Computed values

crystal, system, functional, remark, result
silicon substituting for cobalt at the B20 CoSi(001)–O-terminated α-quartz SiO2(0001) coincidence interface, "antisite at an Co site, 1.7 Å from the interface plane, 1.54 nm² of interface per antisite, matching 8:7 surface unit cells, rotated 0°, SiO2 at 2.9% and 1.8% strain", r2SCAN meta-GGA, "not checked against measurements; an idealized interface, with no sites tried inside the SiO2; the partner has distorted; r2SCAN probably overstates its magnetism; the host has moments that may be an artifact; the interface was relaxed in a higher electronic state", E_seg relative to a substitutional site in bulk CoSi (negative if bound) -3.14 eV
unsupported 10-cation-layer slab model of the rutile (P42/mnm) GeO2 (001) surface, "2×2 slab, coverage of 8 H2O per 78 Å² on each face", one-shot HSE06 on r²SCAN+rVV10 orbitals and geometries, not checked against measurements; sensitive to the arrangement of H, "change in ionization potential relative to the bare film (from the bulk VBM, averaged over both surfaces) -0.84 eV"
Cl on O's site in amorphous In-Ga-Zn oxide (In:Ga:Zn = 1:2:1), "at an O site originally bonded to Ga at 1.85 Å, Zn at 1.94 Å, In at 2.27 Å", DD-PBE0, a learned potential made the glass; not checked against measurements; one site in one model, "Fermi level, counted upwards from the conduction band minimum, at which the ion takes two electrons and parts into a neutral O vacancy and a distant ion (charge +1) -0.17 eV"
amorphous Ga-Zn oxide (Ga:Zn = 5:1), "O vacancy (charge +1; the missing O was bonded to 4 Ga; nearest metals Ga at 1.8 Å, Ga at 2.0 Å, Ga at 2.2 Å, Ga at 2.4 Å and Ga at 3.0 Å)", HSE06 hybrid DFT, not checked against measurements; a learned potential made the glass, E(q) − [E(q+1) + E(q−1)]/2 (positive means charge state q is never stable) 1.20 eV